DFT results

pretulite (scandium(III) phosphate) by DFT (PBE) → heat of formation -2.84 eV per atom
tetragonal ordered Sc<sub>0.5</sub>In<sub>0.5</sub>N (P4/mmm, no. 123) by DFT (PBEsol) → heat of formation -0.91 eV per atom
hexagonal Zr<sub>2</sub>RuC (P6<sub>3</sub>/mmc, no. 194) by RPBE (remark: doubtful: it includes the strain energy of another functional's geometry) → heat of formation -0.49 eV per atom
L12 Pd<sub>3</sub>Sn (Pm-3m, no. 221) by DFT-LDA → heat of formation -0.54 eV per atom
tetragonal KAlGe (P4/nmm, no. 129) by PW91 → heat of formation -0.23 eV per atom
AuInBi (P4/nmm) by SevenNet-0 (machine-learned potential) → heat of formation -0.14 eV per atom
tetragonal NbCuRhAl (P4mm, no. 99) by DFT (PBEsol) → heat of formation -0.45 eV per atom
MgZnSe2 (R-3m) by DFT (PBEsol) → heat of formation -0.81 eV per atom
rhombohedral MgGeO<sub>2</sub> (R-3m, no. 166) by DFT (r2SCAN) → heat of formation -1.70 eV per atom
trigonal InVNAs (P3m1, no. 156) by DFT (r2SCAN) (remark: doubtful) → heat of formation -0.23 eV per atom
tetragonal HfZr<sub>2</sub>CN<sub>2</sub> (I4mm, no. 107) by DFT (r2SCAN) (remark: doubtful: it includes the strain energy of another functional's geometry) → heat of formation -1.73 eV per atom
trigonal HfTiCN (P3m1, no. 156) by PET-OMAD-S (machine-learned potential) → heat of formation -0.86 eV per atom
hexagonal Ru<sub>2</sub>PtNi (P-6m2, no. 187) by DFT-LDA → heat of formation 0.16 eV per atom
tetragonal ordered Sc<sub>0.5</sub>Ga<sub>0.5</sub>N (P-4m2, no. 115) by MACE-MPA-0 (machine-learned potential) → heat of formation -1.00 eV per atom
tetragonal CoTi<sub>3</sub> (P4/mmm, no. 123) by DFT (PBEsol) → heat of formation -0.21 eV per atom
rhombohedral AlTaC<sub>2</sub> (R-3m, no. 166) by DFT (PBEsol) → heat of formation -0.16 eV per atom
ZrHfN2 (R-3m) by PET-OMAD-S (machine-learned potential) → heat of formation -1.97 eV per atom
tetragonal SnWO<sub>4</sub> (tin(II) tungstate) (I4<sub>1</sub>md, no. 109) by DFT (PBE) → heat of formation -1.66 eV per atom; vs experiment: SnWO4 (phase not stated): formation enthalpy = -1163 kJ/mol (298 K)
CsCl-type RhIn (Pm-3m, no. 221) by DFT (PBE) → heat of formation -0.39 eV per atom
trigonal TaTiC (P3m1, no. 156) by AM05+SOC (remark: doubtful: it includes the strain energy of another functional's geometry) → heat of formation -0.61 eV per atom
tetragonal Hf<sub>2</sub>Au (I4/mmm, no. 139) by DFT (PBE) (remark: doubtful: it includes the strain energy of another functional's geometry) → heat of formation -0.46 eV per atom
rhombohedral Nb<sub>2</sub>MoB<sub>6</sub> (R-3m, no. 166) by DFT (PBEsol) → heat of formation -0.64 eV per atom
tetragonal NaAlGe (P4/nmm, no. 129) by DFT (PBE) (remark: doubtful: it includes the strain energy of another functional's geometry) → heat of formation -0.19 eV per atom
tetragonal Ti<sub>4</sub>CN<sub>3</sub> (P4/mmm, no. 123) by PET-OMAD-S (machine-learned potential) → heat of formation -1.73 eV per atom
LiAuSn (P63/mmc) by r2SCAN+rVV10 → heat of formation -0.44 eV per atom
cubic Mg<sub>2</sub>FeF<sub>6</sub> (Fm-3m, no. 225) by DFT (r2SCAN) → heat of formation -2.47 eV per atom
half-Heusler MgCuSn by TPSS → heat of formation -0.15 eV per atom
calcium dicarbide-I by SCAN → heat of formation -0.19 eV per atom; vs experiment: formation enthalpy = -14.1 kcal/mol (tetragonal)
orthorhombic VNbCN (Pmm2, no. 25) by TPSS (remark: doubtful: it includes the strain energy of another functional's geometry) → heat of formation -0.70 eV per atom
hexagonal WHfC<sub>2</sub> (P-6m2, no. 187) by DFT (r2SCAN) → heat of formation -0.40 eV per atom
cubic Sc<sub>4</sub>AgRh<sub>3</sub> (Im-3m, no. 229) by DFT (PBEsol) → heat of formation -0.78 eV per atom
cubic ordered K<sub>0.25</sub>Li<sub>0.75</sub>Br (Pm-3m, no. 221) by PBE+D3 → heat of formation -1.89 eV per atom